Computed values

Formula, Space group, Theory, C44 [GPa], Poisson's ratio ν_H in the Hill approximation, Polycrystalline P-wave velocity [km/s], Polycrystalline transverse sound velocity [km/s], Debye temperature (elastic) [K]
Ta2CuSb3, #115, PET-OMat-S (machine-learned potential), 80.97, 0.257, 4.475, 2.559, 311.5